{"formula": "the gas-phase reaction CF3CHO → CF2CO + HF", "xc": "CCSD(T)//PBE0-D3(BJ)", "remark": "not checked against measurements", "reaction enthalpy at 298 K [kJ/mol]": 194.3}
{"formula": "abstraction NbCl5(g) + CH3(g) → NbCl4(g) + CH3Cl(g)", "xc": "r2SCAN-D4//ωB97X-D3(BJ)", "remark": "the same calculation in ωB97M-V missed its lab check on transition metals' reaction enthalpies", "reaction enthalpy at 298 K [kJ/mol]": -29.1}
{"formula": "gas-phase reaction Ta(NtBu)(NEtMe)3 + HF → Ta(NtBu)F(NEtMe)2 + HNEtMe", "xc": "ωB97M(2)//PBE0-D3(BJ)", "remark": "not checked against measurements", "reaction enthalpy at 298 K [kJ/mol]": -86.6}
{"formula": "the gas-phase ligand exchange MoF6 + AlH(CH3)2 → MoHF5 + Al(CH3)2F", "xc": "PW6B95-D3(BJ)//ωB97X-D3(BJ)", "remark": "not checked against measurements", "reaction enthalpy at 298 K [kJ/mol]": -82.1}
{"formula": "gas-phase reaction MoOF2 → MoOF + F", "xc": "optB88-vdW//PBE0-D3(BJ)", "reaction enthalpy at 298 K [kJ/mol]": 568.8}
{"formula": "gas-phase ligand exchange Rh(Me-amd)(CO)2 + AlH3 → RhH(CO)2 + AlH2(Me-amd)", "case": "Me-amd: N,N'-dimethylacetamidinate", "xc": "PW6B95-D3(BJ)//ωB97X-D3(BJ)", "remark": "not checked against measurements", "reaction enthalpy at 298 K [kJ/mol]": -72.8}
{"formula": "gas-phase reaction MoH2Cp2 + cyclo[OSiH2OSiH2] → MoH(OSiH2OSiH3)Cp2", "case": "second reactant: a molecular model of a siloxane ring of two Si; surface modeled: silica", "xc": "PW6B95-D3(BJ)//ωB97X-D3(BJ)", "remark": "not checked against measurements", "reaction enthalpy at 298 K [kJ/mol]": -26.4}
{"formula": "gas-phase reaction SiH2Br2 → SiHBr + HBr", "xc": "r2SCAN+rVV10//PBE0-D3(BJ)", "remark": "not checked against measurements", "reaction enthalpy at 298 K [kJ/mol]": 287.6}
{"formula": "the gas-phase reaction AlCl3 → AlCl2 + Cl", "xc": "CCSD(T)//PBE0-D3(BJ)", "remark": "not checked against measurements", "reaction enthalpy at 298 K [kJ/mol]": 479.2}
{"formula": "gas-phase reaction Si(NMe2)3(StBu) → Si(NMe2)3(SH) + Me2C=CH2", "xc": "r2SCAN-D4//PBE0-D3(BJ)", "remark": "not checked against measurements", "reaction enthalpy at 298 K [kJ/mol]": 65.2}
{"formula": "the gas-phase abstraction TiCl4 + CH3 → TiCl3 + CH3Cl", "xc": "CCSD(T)//ωB97X-D3(BJ)", "remark": "the same calculation in ωB97M-V missed its lab check on transition metals' reaction enthalpies", "reaction enthalpy at 298 K [kJ/mol]": 25.4}
{"formula": "gas-phase reaction BiH2(nPr) → BiH + C3H8", "xc": "ωB97M-V//PBE0-D3(BJ)", "remark": "not checked against measurements; spin-orbit coupling is treated only roughly", "reaction enthalpy at 298 K [kJ/mol]": -25.8, "Gibbs energy of reaction at 298 K and 1 bar [kJ/mol]": -64, "Gibbs energy of reaction at 500 K and 1 bar [kJ/mol]": -91, "Gibbs energy of reaction at 700 K and 1 bar [kJ/mol]": -116}
{"formula": "homogeneous gas reaction in which B(CH3)3 and AlH3 swap ligands to yield BH(CH3)2 and AlH2(CH3)", "xc": "PBE0-D3(BJ)//ωB97X-D3(BJ)", "remark": "not checked against measurements", "reaction enthalpy at 298 K [kJ/mol]": 8.4}
{"formula": "gas-phase reaction Al(N(CH3)2)2(MeCp) → Al(N(CH3)2)(MeCp) + N(CH3)2", "xc": "ωB97M(2)//PBE0-D3(BJ)", "remark": "not checked against measurements", "reaction enthalpy at 298 K [kJ/mol]": 357.9}
{"formula": "gas-phase reaction PtI2 → PtI + I", "xc": "RPBE//PBE0-D3(BJ)", "remark": "not checked against measurements; spin-orbit coupling is treated only roughly", "reaction enthalpy at 298 K [kJ/mol]": 235.3}
{"formula": "gas-phase reaction ZnI2 + H2O → ZnI(OH) + HI", "xc": "r2SCAN-D4//PBE0-D3(BJ)", "remark": "not checked against measurements", "reaction enthalpy at 298 K [kJ/mol]": 107.1}
{"formula": "the gas-phase reaction SiCl(CH3)3 + Si(OH)3(Si(OH)3) → Si(CH3)3(Si(OH)3) + SiCl(OH)3", "case": "second reactant: a molecular model of an oxygen vacancy, which is an Si-Si bond; surface modeled: silica", "xc": "r2SCAN-D4//ωB97X-D3(BJ)", "remark": "not checked against measurements", "reaction enthalpy at 298 K [kJ/mol]": 7.8}
{"formula": "gas-phase reaction GaF3 + NH3 → GaF2(NH2) + HF", "xc": "ωB97M-V//PBE0-D3(BJ)", "remark": "not checked against measurements", "reaction enthalpy at 298 K [kJ/mol]": 18.1, "Gibbs energy of reaction at 298 K and 1 bar [kJ/mol]": 17, "Gibbs energy of reaction at 500 K and 1 bar [kJ/mol]": 16, "Gibbs energy of reaction at 700 K and 1 bar [kJ/mol]": 14}
{"formula": "gas-phase ligand exchange NiCp2 + AlCl3 → NiCpCl + AlCpCl2", "xc": "PBE0-D3(BJ)//ωB97X-D3(BJ)", "remark": "not checked against measurements", "reaction enthalpy at 298 K [kJ/mol]": 50.7}
{"formula": "gas-phase oxidative addition Ir(MeCp) + Si2H6 → Ir(MeCp)(SiH3)2", "xc": "r2SCAN-D4//ωB97X-D3(BJ)", "remark": "the same calculation in ωB97M-V missed its lab check on transition metals' reaction enthalpies; strong spin-orbit coupling is left out", "reaction enthalpy at 298 K [kJ/mol]": -355.3}
{"formula": "the gas-phase reaction ZrCp2Cl2 + NH3 → ZrCpCl2(NH2) + CpH", "xc": "ωB97M(2)//PBE0-D3(BJ)", "remark": "not checked against measurements", "reaction enthalpy at 298 K [kJ/mol]": 94.4}
{"formula": "gas-phase oxidative addition RhCp + CH3OH → RhH(CH3O)Cp", "xc": "ωB97M-V//ωB97X-D3(BJ)", "remark": "this method missed its lab check on transition metals' reaction enthalpies", "reaction enthalpy at 298 K [kJ/mol]": -93.5, "Gibbs energy of reaction at 100 °C and 1 bar [kJ/mol]": -27.5, "Gibbs energy of reaction at 200 °C and 1 bar [kJ/mol]": -9.5, "Gibbs energy of reaction at 300 °C and 1 bar [kJ/mol]": 8.4, "Gibbs energy of reaction at 400 °C and 1 bar [kJ/mol]": 26.1}
{"formula": "the gas-phase ligand exchange SiHCl3 + Zn(C2H5)2 → SiHCl2CH2CH3 + Zn(C2H5)Cl", "xc": "CCSD(T)//ωB97X-D3(BJ)", "remark": "not checked against measurements", "reaction enthalpy at 298 K [kJ/mol]": -87.3}
{"formula": "protonolysis reaction NbI5(g) + CH3OH(g) → Nb(CH3O)I4(g) + HI(g)", "xc": "CCSD(T)//ωB97X-D3(BJ)", "remark": "the same calculation in ωB97M-V missed its lab check on transition metals' reaction enthalpies", "reaction enthalpy at 298 K [kJ/mol]": -45.3}